Formula, Symmetry, System, Theory, Frequency below which heat is carried (50%) [cm-1], Frequency below which heat is carried (90%) [cm-1]
cubic AgGaCr4S8, F-43m, T = 600 K, r2SCAN, 38, 144